Simulation summary

Within r²SCAN0, Sr6CN2S in P4/mmm, No. 123 is found to have a theoretical electronic band gap of 1.4 eV.
Within PBE, Pb2AsTaO6 in P4/mmm, No. 123 (P = 8 GPa) is found to have a theoretical electronic band gap of 0.0 eV.
Within LDA, ScLaBiAlO6 in R3 is found to have a theoretical electronic band gap of 2.9 eV.
Cd3Be3S5Se in P3m1, No. 156 (under uniaxial strain of +1% in the [0001] direction) was studied in PBEsol+D3, where its theoretical electronic band gap equals 1.4 eV.
Within optB88-vdW, HfZr2Ti3N6 in Cm, No. 8 (biaxial ε∥ = +1.5%, (001) plane) is found to have a theoretical electronic band gap of 0.0 eV.
Within revPBE, SnGeSi4 in P3m1, No. 156 (under uniaxial strain of -0.75% in the [1-100] direction) (remark: doubtful: the gap is so narrow that the bands may be crossed or inverted) is found to have a theoretical electronic band gap of 0.1 eV.
Within HSEsol, Ga2AlSbAs2 in P3m1, No. 156 (under uniaxial strain of -2% in the [11-20] direction) (remark: doubtful: the step to a band edge, which was taken from another method's bands, may not hold here) is found to have a theoretical electronic band gap of 0.0 eV.
Within LDA (VWN), SnO in Pmn21 (-2% uniaxial strain along [001]) is found to have a theoretical electronic band gap of 1.3 eV. In experiments on unstrained SnO (P4/nmm), the band gap is 0.7 eV (indirect, approximate).
Ta4Nb2N3 in Cm (+1% biaxial strain in the (001) plane) was studied in PBE, where its theoretical electronic band gap equals 0.0 eV.
Within AM05, TlInSSe in R3m, No. 160 is found to have a theoretical electronic band gap of 0.2 eV.
zincblende zinc(II) selenide in F-43m, No. 216 was studied in PBEsol0, where its theoretical electronic band gap equals 2.8 eV. When it is measured, the band gap is 2.8 eV (bulk).
MgZnO2 in R3m, No. 160 was studied in PBE+D3, where its theoretical electronic band gap equals 1.6 eV. In experiments on Mg0.5Zn0.5O (alloy), the band gap is 4.5 eV (film).